Formula	Space group	Case	Functional	net spin moment [μB/atom]	experimental value
NiPd₂Mn₂Co₃	P-4m2	-	GGA-PBEsol	1.56	-
VLaSrO₄	I4mm	-	HISS	0.29	-
MnSrCl₄	P2/m	parallel spin alignment	DFT-LDA	0.83	-
cubic LaFeO3	Pm-3m	-	DFT-LDA	0.55	LaFeO3 (orthorhombic perovskite, Pnma): saturation moment per atom 0.0088 μB (single crystal, in a saturating field, weak ferromagnetic moment of canted antiferromagnet)
shandite Sn₂Co₃S₂	-	-	vdW-DF2	0.14	saturation moment per atom 0.124 μB (shandite, single crystal)
Zn₅Ni₅Eu₂	Pmmm	-	PBE+U	1.18	-
FeTa	Pm-3m	moments aligned ↑↑↓↓	r²SCAN	0.00	-
Ni₄MnY₂P₃	P-4m2	-	MS1	0.39	-